First-principles data

Q: What does PBEsol+DMFT give for Ni₃AuC (Pm-3m)?
A: The largest persistent d-electron local moment in the paramagnet is 0.195 Bohr magnetons, the largest instantaneous d-shell magnetic moment is 1.060 Bohr magnetons and the quasiparticle mass enhancement factor m*/m_b is 1.578.

Q: What does DFT-PBEsol give for Li₂CdSiS₂Se₂ (Fmm2)?
A: The median of the optical transition energies is 5.888 eV.